Calculations on F on C's site next to a vacancy of C in 4H-SiC [P63mc] (4H polytype, charge +2, spin 1/2, on the quasi-cubic site of C and the quasi-cubic site of C, about C1 symmetry, nucleus: F with 2 Si at 1.88 to 1.90 Å, part of the defect, 3.73 Å from the atom with the most spin) with DD-PBE0 on HSE06 geometries yield a net spin on the atom (in its Voronoi cell) of -0.003 electrons. Calculations on interstitial Nb in diamond cubic Si [Fd-3m] (charge +2, spin 3/2, about Td symmetry, nucleus: Si with 4 Si at 2.35 to 2.36 Å, 6.1 Å from the atom with the most spin, mean of 24 alike) with DD-PBE0 on HSE06 geometries (remark: sensitive to the k-mesh) yield a net spin on the atom (in its Voronoi cell) of 0.009 electrons.